Simulation summary

Within DFT (r2SCAN), LuCuO3 (space group Pnma) is found to have a n(Lu 5d) per atom summed over filled states of 1.2, a band center ε_5d − E<sub>VBM</sub> of occupied Lu states of -3.23 eV, a n(Lu 4f) per atom summed over filled states of 14, a band center ε_4f − E<sub>VBM</sub> of occupied Lu states of -2.08 eV, a n(Cu 3d) per atom summed over filled states of 9.0 and a band center ε_3d − E<sub>VBM</sub> of occupied Cu states of -3.05 eV.
MgSrTl<sub>2</sub>F<sub>6</sub> (space group No. 12) was studied in hybrid DFT (HSE06), where its calculated minimum direct band gap equals 5.46 eV, its bandgap calculated with spin–orbit coupling (SOC) equals 5.23 eV and its calculated direct band gap with SOC equals 5.24 eV.